Computed values

B₂CoNi [Amm2, #38]; SevenNet-l3i5 (machine-learned potential); formation energy -0.31 eV/atom
NbRu₄TaTi₂ [P4/mmm, #123], periodic 2/2 multilayer; PBEsol (remark: doubtful: differences from other cells or methods may come from unequal k-meshes, smearings or other settings); lattice constant a 3.052 Å; lattice constant c 25.36 Å; mean distance from Nb to its 14 nearest neighbours 2.895 Å; mean distance from Ta to its 14 nearest neighbours 2.871 Å
CdClHO [P6₃mc, #186]; PBEsol; mean electron effective mass 0.30 m_e
Co2Ni2CuPd [P3m1], 1 + 1 superlattice; RPBE (remark: doubtful: it includes the strain energy of another functional's geometry); formation energy 0.08 eV/atom
Al₂AsP [Pmmn, #59], periodic 2/2 multilayer; PBE; volume 17.4 Å³/atom
S₂Sr [I4/mmm, #139]; r²SCAN; formation energy -1.53 eV/atom
IrO₂, two-dimensional crystal, bilayer, one layer rotated by 180°, O directly above O; r²SCAN+rVV10; density of states within about 0.2 eV of the Fermi level 0.805 states/eV per atom
Li4GaBSb2 [R-3m], 1 + 1 superlattice; PET-OMat-S (machine-learned potential); bulk modulus 38 GPa
Au₃BrPRb [P3m1, #156]; AM05; elastic constant C12 20.08 GPa; elastic constant C13 10.53 GPa; elastic constant C33 13.31 GPa; highest zone-centre vibration of the computed cell 370.6 cm⁻¹
CsRbBr2 [P4/mmm], 1 + 1 superlattice; PBE; mean electron effective mass 0.33 m_e
InS, two-dimensional crystal, parallel-stacked bilayer, S on top of S; revPBE+D3(BJ); electron affinity 4.53 eV
SSeSi, two-dimensional crystal; PBE+D3(BJ); lattice constant a 3.374 Å; mean distance to the nearest neighbour 2.373 Å; height between the outermost atoms 2.761 Å
AlAsGaInP₂ [Pmm2, #25], periodic 1/1 multilayer; PET-MAD-S 1.6 (machine-learned potential); bulk modulus 69 GPa
B₄CoFe₂Ni [Pmm2, #25], periodic 1/1 multilayer; WC (remark: doubtful: the average over energy may be far from the value at the Fermi level itself, and can even change the other way); density of states within about 0.4 eV of the Fermi level 0.498 states/eV per atom; spin polarisation near the Fermi level -9.09 %
SeTeW, two-dimensional crystal, bilayer, 180° twist, Te above a hollow site; vdW-DF-C09 (remark: doubtful); electron affinity 4.72 eV
Ba₂O₆SnTa [P4/mmm, #123], periodic 1/1 multilayer; MACE-MPA-0 (machine-learned potential); volume 15.0 Å³/atom
HfTiSi2 [Cmmm]; PBEsol; density 7.478 g/cm³; mean distance to the nearest neighbour 2.630 Å; lattice constant a 3.746 Å; lattice constant b 4.421 Å; lattice constant c 7.575 Å; mean distance from Si to its 12 nearest neighbours 2.825 Å
AlGaO₆Sc₂ [R3, #146]; SevenNet-0 (machine-learned potential); elastic constant C44 77.03 GPa; highest zone-centre vibration of the computed cell 655.9 cm⁻¹; Poisson's ratio (Hill average) 0.305; longitudinal speed of sound in a polycrystal 7.989 km/s; transverse speed of sound in a polycrystal 4.232 km/s; elastic Debye temperature 642.3 K
MoS2, sheet, two layers, turned 180°, S over S; LDA; binding energy of the two layers 0.085 J/m²
InSbTe₃, two-dimensional crystal; PBEsol+D3(BJ) (remark: doubtful); ionization energy 4.84 eV
As₂CdMgP₂Si₂ [C2, #5], periodic 1/1 multilayer; r²SCAN; mean distance from As to its 4 nearest neighbours 2.482 Å; mean distance from P to its 4 nearest neighbours 2.419 Å
Bi₂Na₂S₃Te [Cm, #8]; PET-OMat-S (machine-learned potential); formation energy -0.67 eV/atom
MgS₃Si, two-dimensional crystal, bilayer, parallel stacking, S above subsurface S; rev-vdW-DF2; density of states within about 0.2 eV of the Fermi level 0.329 states/eV per atom; binding energy of the two layers 0.446 J/m²
N₂WZr [P6̄m2, #187]; PBEsol (remark: doubtful: it includes the strain energy of another functional's geometry); formation energy -1.11 eV/atom